Simulation summary

Ir3Pt (space group P63/mmc), (0001)-oriented surface, 6.7 Å thick film / PET-MAD-S 1.6 (machine-learned potential) / specific surface energy: 2.19 J m-2
Sc4InN5 (space group I4/mmm), (110) surface, 9.1 Å film / PET-OMat-S+D3(BJ) (machine-learned potential) / specific surface energy: 1.52 J m-2
Hf2S (space group P63/mmc), (10-10)-oriented surface, 8.8 Å thick film / revPBE (remark: doubtful: it includes the strain energy of another functional's geometry) / specific surface energy: 2.00 J m-2
MgSiO3 (space group C2/m), (100)-oriented surface, 12.3 Å thick film / DFT (PBEsol) / specific surface energy: 0.24 J m-2